DFT results

| crystal | case | theory | result |
|---|---|---|---|
| vapor-phase SiH₂ insertion into a bond of SiH₂I₂ producing SiH₃SiHI₂ | - | ωB97X-D3(BJ) | Si-H distance (broken bond, in the product) 3.15 Å; Si-H Mayer bond order (broken bond, in the product) 0.00; Si-Si distance (new bond in the product) 2.32 Å; Si-Si Mayer bond order (new bond in the product) 0.93; Si-H distance (new bond in the product) 1.49 Å; Si-H Mayer bond order (new bond in the product) 0.95 |
| product complex of the gas-phase ligand exchange SiH(N(CH3)2)3 + Al(CH3)3 → Si(CH3)(N(CH3)2)3 + AlH(CH3)2 | singlet | ωB97X-D3(BJ) | Si-H distance (bond that the reaction breaks) 3.33 Å; Si-H Mayer bond order (bond that the reaction breaks) 0.03; Al-C distance (bond that the reaction breaks) 3.45 Å; Al-C Mayer bond order (bond that the reaction breaks) 0.02; Si-C distance (bond that the reaction forms) 1.86 Å; Si-C Mayer bond order (bond that the reaction forms) 1.25 |
| protolytic elimination of H₂ from SiHCl₃ + HCl to form SiCl₄ in the gas phase | - | ωB97X-D3(BJ) | Si-H distance (reacting bond in the first reactant) 1.47 Å; Si-H Mayer bond order (reacting bond in the first reactant) 0.94; Hirshfeld charge on the Si in the first reactant 0.35 e; H-Cl distance (reacting bond in the second reactant) 1.28 Å; H-Cl Mayer bond order (reacting bond in the second reactant) 0.99 |
| third transition state in the aqueous cleavage of the Si-H bond of Si(SiH3)(CH3)(OH)-H (a cluster model of silicon with carbon) by F⁻ | 3 further explicit waters, etchant at 1 mol/L, associative path; at this point: H transfer | B3LYP-D4/C-PCM | Si-H distance (bond to the leaving group) 3.404 Å; magnitude of the imaginary frequency 983 cm-1 |